{"compound": "amorphous Ta2O5 with 4.7 OH/nm²", "system": "reaction O-[C3H9Si]* + MoO2Cl2 → O-MoOCl2(O[C3H9Si])* at a full inhibitor layer of (dimethylamino)trimethylsilane (bound by SiMe3(NMe2) + H* → SiC3H9* + C2H7N; 3.9 per nm²), less one molecule per cell,, surface cell area 1.27 nm², p = 10 Pa", "method": "transition-state theory on HSE06-D3(BJ)//r²SCAN+rVV10", "remark": "not checked against measurements; one patch of a glass that a learned potential made; the slab has a lower form; with estimated vibrations", "base-10 logarithm of the unimolecular rate constant from the adsorbed state in s⁻¹ at 400 °C": -3.0}
{"compound": "amorphous Ga-Zn oxide (Ga:Zn = 1:5)", "system": "Zn atom (bonded to 4 O at 1.93 to 2.05 Å) (the lower in coupling of 2 such), defect-free, quenched sample 2", "method": "r²SCAN", "remark": "such values missed their lab check; a learned potential made the glass", "⁶⁷Zn quadrupole coupling constant (C_Q) [MHz]": 20.1, "asymmetry parameter η of the electric field gradient tensor": 0.33}
{"compound": "CH2CHCH* → CHCHCH* + H* on Co(0001)", "method": "rev-vdW-DF2", "remark": "not checked against measurements", "reaction energy with each species adsorbed separately [eV]": -0.10}
{"compound": "gas-phase dissociative electron attachment e⁻ + MoO2(NMe2) → MoO2⁻ + NMe2", "method": "PBE0-D3(BJ)//ωB97X-D3(BJ)", "remark": "not checked against measurements", "reaction threshold energy from thermochemistry at 0 K [eV]": 1.74}
{"compound": "monoclinic ZrO2", "space_group": "P21/c", "system": "missing oxygen atom, charge +1, spin 1/2, on the O site with 3 Zr at a mean 2.09 Å, about C1 symmetry, nucleus: O with 3 Zr at 2.06 to 2.12 Å, 3.63 Å from the atom with the most spin", "method": "HSE", "isotropic hyperfine parameter a for ¹⁷O [MHz]": -8.08, "axial component of the ¹⁷O hyperfine tensor, (A∥ − A_iso)/2 [MHz]": -2.75, "¹⁷O quadrupole coupling constant [MHz]": 0.73, "η_Q": 0.76, "N↑ − N↓ in the atom's Voronoi cell [electrons]": 0.041, "integrated s spin density inside the atomic PAW sphere [electrons]": 0.001}
{"compound": "Ba-alloyed SrTiO3 perovskite with 1 Ba on the Sr sublattice per 4 formula units", "system": "(111) film at +2% biaxial strain, space group Pm, pseudocubic axes a ≤ b ≤ c", "method": "GGA-PBEsol", "remark": "the same calculation in r2SCAN+rVV10 missed its lab check; for one orientation of the dopants; the cell is polar, so this may be a frozen ferroelectric's response; r2SCAN+rVV10 missed a lab check of how strain shifts anatase's soft mode; omits the quantum motion that keeps real SrTiO3 non-polar", "wavenumber of the soft transverse optical phonon polarised along a [cm⁻¹]": 116, "soft-mode frequency along the b axis [cm⁻¹]": 84, "soft-mode frequency (E ∥ c) [cm⁻¹]": 84, "fraction of the a-axis ionic permittivity due to the soft mode": 0.15, "soft-mode fraction of the ionic dielectric constant along b": 0.21, "relative contribution of the soft mode to the lattice dielectric constant along c": 0.21}
{"compound": "SiON wet-etch step in which HF and H3O⁺ jointly cleave the Si-N bond of the model cluster Si(NHSiH3)(OSiH3)(OH)-NHSiH3 in water", "system": "reactants plus 3 explicit H2O, preformed etchant complex conc. 1 M, associative mechanism", "method": "ωB97M-V/SMD//B3LYP-D4", "remark": "this method missed its lab check", "relative electronic energy of the product complex (separated reactants set to zero) [kJ/mol]": -163.3}
{"compound": "Co atom at an interstitial site inside a suspended 1T-PtSe2 monolayer", "method": "r²SCAN+rVV10", "remark": "such values missed their lab check", "acceptor level (0/1-) above E_v [eV]": 1.22, "acceptor level (0/1-) below E_c [eV]": 0.35, "ε(0/-1) − E_vac [eV]": -4.73}